Task: estimate the DFT-HSE06 result for ZnBe2N2 (P-3m1).
Answer: magnetic moment per atom 0.00 μB per atom

Q: What does DFT-r2SCAN give for Be3SiO5 (P-1)?
A: The energy relative to competing phases is 47 meV/atom.

Task: estimate the Boltzmann equation in the hybrid HSE06, with Ir's mass set to 27 result for LiTaIrAl (F-43m) (temperature: 300, mass of: Ir, mass: 27.0).
Answer: κC/(κP + κC) at T = 300 K (phonon BTE, HSE06, mass substitution on one element) 1.10 %, proportion of heat-carrying phonon scattering due to 4-phonon interactions at 300 K (Peierls-Boltzmann equation, HSE06 hybrid functional, one element assigned a different mass) 2.4 %, phonon mean free path at 50% cumulative lattice thermal conductivity at 300 K (BTE, HSE06, one element's mass changed) 297.6 nm, a-axis lattice thermal conductivity at 300 K (BTE, HSE06, atomic mass of one element modified) 35.25 W/m-K, BTE-calculated LTC along the b axis at 300 K using the HSE06 hybrid functional with one element assigned a different mass 35.25 W/m-K and lattice thermal conductivity along the c axis at 300 K (BTE, HSE06) with the atomic mass of one element altered 35.25 W/m-K

Task: estimate the DFT-r2SCAN result for SmRh3O6 (C2/m) (temperature: 300).
Answer: r2SCAN-BTE phonon thermal conductivity at 300 K, maximised over all directions 27.50 W/m-K, average lattice thermal conductivity κL at 300 K without isotope scattering (Boltzmann transport equation, r2SCAN) 18.30 W/m-K, four-phonon scattering fraction for heat-carrying modes at 300 K from the Boltzmann transport equation with r2SCAN 4.2 %, mean free path above which phonons carry half of the heat at 300 K (Boltzmann transport, r²SCAN) 26.9 nm, lattice contribution to the thermal conductivity along a at 300 K (Boltzmann transport, r2SCAN functional) 27.50 W/m-K and r2SCAN lattice thermal conductivity κL in the b direction at 300 K from the phonon Boltzmann equation 19.60 W/m-K

Task: estimate the HSE06 with spin-orbit coupling where it matters, averaged at 300 K result for Zn2SnAs2I2 (P-4m2).
Answer: average hole effective mass (HSE06) 0.84 m_e

Task: estimate the DFT-r2SCAN result for CdZn2S3 (Cc).
Answer: theoretical VBM–CBM gap 2.19 eV

Task: estimate the r²SCAN's bands fitted to HSE06's (with spin-orbit coupling) result for Na3P (Fm-3m) (temperature: 600, bands: hse06, doping: 21).
Answer: bandgap of the input band structure (HSE06 with spin-orbit coupling, negative if the bands overlap) 1.32 eV

Task: estimate the DFT-r2SCAN result for the (001) surface of KTaSi2O7 (P4bm) (remark: may be polar).
Answer: surface formation energy 0.77 J/m^2

Task: estimate the r²SCAN, Reuss's bound at 300 K result for D019 WIr3 (P63/mmc).
Answer: r2SCAN Reuss-averaged bulk modulus at 300 K 370.5 GPa

Q: What does r²SCAN+rVV10 give for SrCu2Se6 (Pnnm)?
A: The magnetic moment per atom is 0.00 μB per atom.

Q: What does r²SCAN+D4, from the optical spectrum give for Y4ZrN3Cl4 (R-3m)?
A: The conduction-electron plasma energy is 3.24 eV.

Q: What does DFT-r2SCAN give for MgAl2O4 spinel (Fd-3m)?
A: The theoretical VBM–CBM gap is 6.20 eV.